Calculated properties

Calculations on a freestanding sheet of niobium(IV) sulfide (180°-twisted bilayer with S in the hollow position) with r2SCAN+rVV10 yield a work function of 6.3 eV.
With r2SCAN+rVV10, we obtain for a sheet of GeBi2SeTe3 (two layers, parallel, Se over Te) (remark: doubtful) a work function of 4.1 eV.
Calculations on a sheet of C (two layers, parallel, C over a hollow) with DFT (LDA) (remark: doubtful) yield a work function of 4.5 eV.
Calculations on a sheet of In2Te3 (two layers, parallel, Te over In) with PBE+D3(BJ) yield a work function of 5.3 eV.
With DFT (LDA), we obtain for a sheet of TiSe2 (two layers, turned 180°, Se over Ti) a work function of 5.6 eV.
With PBE+D3(BJ), we obtain for a freestanding sheet of NbNI (2L, θ = 180°, I atop I) a work function of 3.6 eV.
Calculations on a freestanding sheet of gallium(III) antimonide (double layer, interlayer rotation 180°, Sb at the Ga top site) with rev-vdW-DF2 yield a work function of 4.5 eV.
With DFT (LDA), we obtain for a freestanding sheet of GaIn2Se4 (parallel-stacked bilayer, Se on top of Se) (remark: doubtful) a work function of 4.5 eV.